Computed values

Y3Cu4Si4 in Immm (r2SCAN structure, axes a < b < c) was studied in HSE06 + Boltzmann transport with a constant mean free path (remark: the same calculation in r2SCAN missed its lab check; so anisotropic that a polycrystal's value can lie far from the mean), where its effective carrier density derived from the magnitude of the averaged Hall coefficient at 295 K equals 0.872 ×10²² cm⁻³ and its Hall mobility per nanometre of carrier mean free path (T = 295 K) equals 2.34 cm² V⁻¹ s⁻¹. Within rev-vdW-DF2//r2SCAN+rVV10, the reaction Ge-H* + HfCl4 → Ge-Cl* + HfHCl3 (ligand's swap with surface hydrogen) on H-terminated Ge(100)-(2×1) with one H per dimer atom (surface cell area 1.28 nm²) (remark: not checked against measurements) is found to have an adsorption energy before reaction (negative if bound) of -0.46 eV, a reaction energy from separated reactants to separated products of 1.23 eV, a reaction energy ΔE, separated reactants → adsorbed products (before desorption) of 0.55 eV and a product desorption energy of 0.68 eV. Within DFT-r2SCAN, a Zn atom (bonded to 4 O; 2.95 Å from the defect) at an O vacancy (charge 0; the missing O was bonded to 1 Ga and 2 Zn; nearest metals Ga at 1.6 Å, Zn at 1.7 Å, Zn at 1.7 Å, Zn at 3.0 Å and Zn at 3.2 Å) in amorphous In-Ga-Zn-O (In:Ga:Zn = 5:1:3) (remark: not checked against measurements; a learned potential made the glass; with the core hole its sign may differ) is found to have an initial-state chemical shift of the Zn 1s binding energy from its mean in the defect-free film of -0.06 eV and an initial-state Zn 1s core-level binding energy shift relative to the same atom in the defect-free structure of -0.03 eV. L21 Cu2ZrAl (relaxed using the r2SCAN functional) was studied in PBEsol + Boltzmann transport with a constant mean free path (remark: not checked against measurements), where its transverse orbital magnetoresistance Δρ/ρ at Bλ = 100 T nm (averaged over three axes) equals 0.19 %, its transverse orbital magnetoresistance Δρ/ρ at Bλ = 1000 T nm (averaged over three axes) equals 11 %, its longitudinal orbital MR (three-axis average, field × mean free path = 100 T nm) equals 0.27 % and its longitudinal orbital MR (three-axis average, field × mean free path = 1000 T nm) equals 15 %. Within rev-vdW-DF2//r2SCAN+rVV10, the reaction O-H* + HfCpCl3 → O-Hf(C5H5)Cl2* + HCl (HfCpCl3 = trichloro(cyclopentadienyl)hafnium) on β-Si3N4(0001) surface terminated with 6.0 OH nm⁻² and 6.0 NH nm⁻² (1.50 nm² surface unit cell) (remark: not checked against measurements; the slab has a lower form) is found to have a reaction energy from the separated reactants to the separated products of -0.16 eV. An O atom (bonded to 2 In and 1 Ga; 3.50 Å from the defect) at an O vacancy (charge 0; the missing O was bonded to 1 In and 2 Ga; nearest metals Ga at 1.6 Å, In at 2.2 Å, Ga at 3.1 Å, Ga at 3.7 Å and In at 3.8 Å) in amorphous indium-gallium oxide (1:1 In:Ga) was studied in LAK on r2SCAN geometries (remark: such values missed their lab check; a learned potential made the glass), where its ¹⁷O C_Q equals 4.84 MHz. Within DFT-r2SCAN, a Zn atom (bonded to 4 O; 2.37 Å from the defect) at interstitial H (charge +1; as a hydroxyl; nearest metals Zn at 2.2 Å, Zn at 2.4 Å, Zn at 2.5 Å, Ga at 2.5 Å and In at 2.7 Å) in amorphous In-Ga-Zn-O (In:Ga:Zn = 1:1:2) (remark: not checked against measurements; a learned potential made the glass; without the cell's charged background, about 0.2 eV higher per unit of positive charge; with the core hole its sign may differ) is found to have an initial-state chemical shift of the Zn 1s binding energy from its mean in the defect-free film of 0.13 eV and an initial-state Zn 1s core-level binding energy shift relative to the same atom in the defect-free structure of 0.19 eV. an isolated pair of neutral Xe and Cs atoms (lowest electronic state found, relative to the separate atoms) was studied in scalar-relativistic CCSD(T) (remark: not checked against measurements), where its pair potential V(r) at r = 0.9 Å equals 550.2 eV, its pair potential V(r) at r = 1 Å equals 368.2 eV, its pair potential V(r) at r = 1.1 Å equals 255.7 eV, its pair potential V(r) at r = 1.2 Å equals 182.7 eV, its pair potential V(r) at r = 1.3 Å equals 133.2 eV and its pair potential V(r) at r = 1.4 Å equals 98.16 eV. Within ωB97X-D3(BJ), gaseous RhS2 (name: rhodium disulfide) (remark: a ground state's spin is unsure; a species has a lower, rearranged form) is found to have a vibrational wavenumber in the harmonic approximation (mode 1 out of 3, lowest first) of 158 1/cm, a vibrational wavenumber in the harmonic approximation (mode 2 out of 3, lowest first) of 462 1/cm and a vibrational wavenumber in the harmonic approximation (mode 3 out of 3, lowest first) of 538 1/cm. TS2 for H2SO4-assisted Si–N hydrolysis of Si(NH2)3-NHSiH3 (Si3N4 cluster model) in water (3 further explicit waters, etchant at 1 mol/L, its parts already together, associative path; at this point: H transfer) was studied in B3LYP-D4/C-PCM, where its internuclear distance of the scissile Si–N bond to the leaving group equals 1.724 Å and its magnitude of the imaginary wavenumber equals 683 1/cm. [HfF5(OH)]2- + HF = [HfF6]2- + H2O (aqueous) was studied in r2SCAN-D4/SMD//B3LYP-D4 with no outer waters (remark: not checked against measurements, and ωB97M-V/SMD's mean absolute error on binding constants is 8.1 log units), where its log Keq at 25 °C equals 12.0. Within LC-ωPBE-D3(BJ)/SMD//B3LYP-D4, the aqueous cleavage of the Si-N bond of Si(NHSiH3)2F-NHSiH3 (a cluster model of silicon nitride) by NH3 (3 further explicit waters, etchant at 1 mol/L, an alternative to the lowest path found, associative path) (remark: this method missed its lab check; ωB97M-V's Si-N barriers are far below those from measured etch rates) is found to have a Gibbs free energy of activation ΔG‡ at 25 °C for the greatest climb from the reactants or any previously reached minimum of 81.5 kJ mol⁻¹. A Ga atom (bonded to 5 O at 1.83 to 2.19 Å) in amorphous In-Ga-Zn-O (In:Ga:Zn = 2:2:1) (non-defective cell, melt-quench realization 4) was studied in DFT-r2SCAN (remark: such values missed their lab check; a learned potential made the glass; the sign means little, as η is near 1), where its ⁷¹Ga C_Q equals -11.8 MHz and its asymmetry parameter of the nuclear quadrupole interaction equals 0.99. Substitutional Mo on the W site at the maximum of the generalized stacking fault energy (GSFE) curve for 1/2[11-1] slip on the (112) plane in wolfram in Im-3m was studied in DFT-r2SCAN (remark: not checked against measurements), where its segregation energy at the site closest to the fault plane (negative = bound) equals -0.079 eV. Within r2SCAN ΔSCF, the N_Si-C_i associate in diamond cubic elemental silicon (charge -1, atom: N with 3 Si at 1.76 to 1.78 Å, part of the defect) (remark: such values missed their lab check; one k-point can split like atoms by about 0.3 eV) is found to have a N 1s core-level binding energy shift relative to substitutional N on the Si site in charge state -1 of -0.26 eV, an initial-state component of the N 1s XPS chemical shift, referenced to nitrogen substituting for silicon in the -1 charge state of -0.50 eV and a final-state screening term in ΔEB(N 1s) relative to N_Si(q = -1) of 0.24 eV. the gas-phase fragmentation [Ru(CO)(PH3)]⁺ → [Ru(CO)]⁺ + PH3 was studied in ωB97M-V//ωB97X-D3(BJ) (remark: not checked against measurements), where its dissociation energy at 0 K equals 2.12 eV.